Simulation summary

[TASK] Co4Al3Ge [Pmmm], -3% uniaxial strain along [001], other dimensions held: density of states within about 0.2 eV of the Fermi level = 0.365 states/eV per atom, spin polarisation near the Fermi level = 61.33 %, largest spin moment on one atom = 0.510 μB
[AM05] lead niobium tin oxide (Pb2NbSnO6) [P4/mmm] (remark: doubtful): density of states within about 0.2 eV of the Fermi level = 0.337 states/eV per atom
[HSEsol] gold gallium germanide (Au2GaGe2) [Cmc2_1], on the lattice of Au2GaSn2: density of states within about 0.2 eV of the Fermi level = 0.225 states/eV per atom
[DFT (PBEsol)] La2CuO4 [I4/mmm], on the lattice of Gd2CuO4 (remark: doubtful: the average over energy may be far from the value at the Fermi level itself, and can even change the other way): density of states within about 0.2 eV of the Fermi level = 0.176 states/eV per atom